First-principles data

Compound, System, Functional, Remark, Result
S diffusion along the coincidence interface of Rh(111) with bcc Ta(110), "matched at 6:5 surface cells, rotated by 19.5°, Ta strained by -0.4% and -2.4%", PBEsol, "the same calculation in r2SCAN missed its lab check; an idealized interface; may depend on the cell's width; metastable, as the host can rebuild around the defect; the defect probably lies lower away from the interface", energy change on segregation from the lowest-energy site in bulk Rh (negative if energetically favourable) -1.07 eV
W at the Σ5 (001) twist grain boundary in fcc Rh, 1.38 solute atoms per nm², r2SCAN, this method missed its lab check, "segregation energy at the most favorable segregation site, referenced to the lowest-energy bulk Rh site (negative means segregation is favorable) -0.17 eV"